{"compound": "tetragonal-phase ZrO2 with space group P42/nmc", "system": "in-plane lattice fixed to the polar phase's (011) plane at +1% biaxial strain, most stable orientation of this phase", "method": "DFT-r2SCAN", "remark": "not checked against measurements", "smallest pseudocubic lattice constant [angstrom]": 5.092, "intermediate pseudocubic lattice constant [angstrom]": 5.092, "longest pseudocubic lattice parameter [angstrom]": 5.339}
{"compound": "bilayer of GaSe-type In2SSe (S-In-In-Se from the bottom) on InSe in AbbA BccB stacking", "system": "anion positions in capital letters, lowest plane first, strained to remove the lattice mismatch", "method": "HSE06 on r2SCAN+rVV10 geometries", "remark": "not checked against measurements", "vacuum-aligned VBM (upper-side vacuum as zero, at 0.15 of the Γ-to-K path) [eV]": -6.152, "layer-resolved VBM weight (layer 1, numbered bottom to top) [%]": 61, "layer-resolved VBM weight (layer 2, numbered bottom to top) [%]": 39, "vacuum-aligned CBM at the Gamma point (top-side vacuum reference) [eV]": -4.243, "fraction of the CBM state localized on layer 1 from the bottom [%]": 21, "fraction of the CBM state localized on layer 2 from the bottom [%]": 79}